ZrTe3 (space group C2/m), (100) surface | r2SCAN+D4 | E_vac − EF 4.95 eV
LaCu₂Si₂ (space group #139), (102) facet | r2SCAN | E_vac − EF 3.33 eV
CsY₂Te₃ (space group #194), (0001) facet | r2SCAN+rVV10 | E_vac − EF 1.74 eV
LaNi₃Ge₃ (space group #129), (103) facet, non-spin-polarized | r2SCAN | E_vac − EF 3.99 eV
AuCd-type NbPt, (001) facet | r2SCAN | E_vac − EF 4.99 eV
Pt4AlGe2Si (space group P21), (20-1) surface | r2SCAN | E_vac − EF 4.66 eV
Hf₈N (space group #58), (010) facet | r2SCAN | E_vac − EF 3.63 eV
HfMnAs₂ (space group #164), (011̄2) facet | r2SCAN | E_vac − EF 4.49 eV
BaLaS₂ (space group #166), (101̄4) facet | r2SCAN | E_vac − EF 1.75 eV
Ti₃Mo₂Tc₂ (space group #63), (061) facet | r2SCAN | E_vac − EF 3.59 eV
Ti₆Ru₇Be (space group #148), (101̄1) facet | r2SCAN | E_vac − EF 4.03 eV
Pd₃Au₆Sn (space group #65), (131) facet | r2SCAN+rVV10 | E_vac − EF 5.05 eV
NiGaSn (space group #129), (101) facet, non-spin-polarized | r2SCAN | E_vac − EF 4.52 eV
Rh₄Ga₂Al₃ (space group #139), (001) facet | r2SCAN | E_vac − EF 3.68 eV
BaCaSn₂ (space group #59), (001) facet | r2SCAN | E_vac − EF 1.60 eV
Ni₃Pd₂Ga₁₀ (space group #166), (0001) facet, non-spin-polarized | r2SCAN | E_vac − EF 4.39 eV
Li₃Sr₂Bi (space group #166), (011̄2) facet | r2SCAN+rVV10 | E_vac − EF 2.46 eV
LiRh₅In₆ (space group #59), (001) facet | r2SCAN+rVV10 | E_vac − EF 4.04 eV
ReGaSi (space group #43), (010) facet | r2SCAN+rVV10 | E_vac − EF 4.57 eV
LaCo₂Al₉ (space group #191), (202̄1) facet, non-spin-polarized | r2SCAN | E_vac − EF 4.29 eV
HoErB₈ (space group #65), (021) facet | r2SCAN+rVV10 | E_vac − EF 3.33 eV
Ba₂Y₃Te₆ (space group #12), (101̄) facet | r2SCAN+rVV10 | E_vac − EF 2.97 eV
CoAl₂Te₄ (space group #164), (0001) facet | r2SCAN+rVV10 | E_vac − EF 4.08 eV
MnHfN₂ (space group #33), (110) facet | r2SCAN | E_vac − EF 3.72 eV